Crystal & Case & Theory & Remark & Result \\
\hline
Cl on O's site in amorphous In-Ga-Zn oxide (In:Ga:Zn = 4:2:3) & at an O site originally bonded to In at 2.07 Å, In at 2.10 Å, In at 2.17 Å & r²SCAN & a learned potential made the glass; not checked against measurements; one site in one model & reaction energy E_r for occupying the vacant O site from ½Cl2 (charge state going from 0 to +1, electron chemical potential at the CBM, negative if downhill) -2.21 eV; reaction energy E_r for occupying the vacant O site from ½Cl2 (charge state going from +2 to +1, electron chemical potential at the CBM, negative if downhill) -1.64 eV \\
O-site N in amorphous In-Ga mixed oxide ([In]:[Ga] = 2:1) & 4-fold O site, pre-defect distances 1.87/1.89 Å to Ga and 2.41/2.47 Å to In & r²SCAN & a learned potential made the glass; not checked against measurements, and a related check on crystals missed; one site in one model & reaction energy E_r for occupying the vacant O site from ½N2 (charge state going from 0 to -1, electron chemical potential at the CBM, negative if downhill) -0.64 eV; reaction energy E_r for occupying the vacant O site from ½N2 (charge state going from +2 to -1, electron chemical potential at the CBM, negative if downhill) 0.25 eV \\